First-principles data

compound & symmetry & case & method & result \\
\hline
Al5PAs4 & R3m & - & HSE06 & calculated band gap 2.1 eV \\
Zn12SeSTe10 & No. 1 & - & MACE-MPA-0 (machine-learned potential) & atomic volume 28 Å3/atom \\
(1 1 0)-oriented rock-salt rubidium bromide surface & - & 14.5 Å thick film & HSE06 & CBM depth below vacuum 1.4 eV \\
WMoPt2 & No. 25 & Cr(Mo) defect, 1 out of 8 & r2SCAN & lattice parameter a 2.729 Å; cell length b 4.469 Å; c-axis length 4.946 Å; mean dopant-site bond length (CN = 12) 2.751 Å; volume change per atom -0.676 % \\
In2AlGaO6 & No. 146 & - & PBE & atomic volume 11 Å3/atom \\
TiNbCN & P-1 & - & r²SCAN+D3(BJ)-ATM & D(E) averaged from about 0.4 eV below to about 0.4 eV above EF 0.339 states/eV per atom \\
WMoTe4 & No. 11 & - & PBE+D3(BJ) & D(E) averaged from about 0.4 eV below to about 0.4 eV above EF 0.332 states/eV per atom \\
cubic perovskite cesium cadmium fluoride & - & In(Cd) defect, 1 out of 7 & PBEsol & energy of substitution 0.2 eV \\